With DFT (PBE), we obtain for the neutral As vacancy (next to 1 Al) in Al1 As3 Ba3 in Cmce, orthorhombic (28-atom supercell, elemental reference states) an E_form of 3.0 eV.

Calculations on a neutral S interstitial in Na2H6SeSO10 in P1 (40-atom cell, from the pure elements) with DFT (PBEsol) yield an E_form of 0.3 eV.

Calculations on a neutral Li interstitial in HfSnS4 in P-3m1 (24-atom cell, from the pure elements) with MACE-MPA-0+D3(BJ) (machine-learned potential) yield an E_form of -1.9 eV.

Calculations on the neutral Ru vacancy in Al2 Ni1 Ru1 in P4/mmm, tetragonal (32-atom supercell, elemental reference states) with DFT (PBE) yield an E_form of 2.0 eV.